DFT results

AlN (space group P6₃mc), ordered alloy with P on 1 of 8 N sites, wurtzite structure, neutral Al8N7P cell of symmetry P3m1, in shear on (10-10) along [-12-10], other stresses relaxed by DFT (PBEsol) (remark: not checked against measurements; earlier instabilities weren't tested) -> theoretical shear strength at the first true-stress peak 11.5 GPa, engineering shear strain γ at the ideal shear strength 17.5 %, change in ideal shear strength relative to the pure host -31.5 %
Si (space group Fd-3m), ordered alloy with B on 1 of 32 Si sites, neutral Si31B cell of symmetry I-43m, in shear on (111) along [11-2], other stresses relaxed by r2SCAN meta-GGA (remark: not checked against measurements; earlier instabilities weren't tested) -> theoretical shear strength at the first true-stress peak 9.47 GPa, engineering shear strain γ at the ideal shear strength 31.5 %, change in ideal shear strength relative to the pure host 0.1 %
Ge (space group Fd-3m), under a constant hydrostatic pressure of 8 GPa, in shear on (111) along [11-2], other stresses relaxed, stress and strain counted from the hydrostatic state by HSE06 on r²SCAN geometries (remark: not checked against measurements; a rough estimate, from a coarse k-mesh) -> ideal shear strength (estimated at the r2SCAN peak strain) 6.45 GPa
GaAs (space group F-43m), ordered alloy with P on 1 of 4 As sites, neutral Ga4As3P cell of symmetry P-43m, in shear on (111) along [11-2], other stresses relaxed by r2SCAN meta-GGA (remark: not checked against measurements; another distortion may set in much earlier; earlier instabilities weren't tested) -> theoretical shear strength at the first true-stress peak 6.70 GPa, engineering shear strain γ at the ideal shear strength 42 %, change in ideal shear strength relative to the pure host 5.4 %
Ga₂O₃ (space group C2/m), β-gallia-type structure, axes b < c < a, β = 104°, in shear on (100) along [011], other stresses relaxed by HSE06 on r²SCAN geometries (remark: the same calculation in r2SCAN missed its lab check) -> ideal shear strength (estimated at the r2SCAN peak strain) 17.5 GPa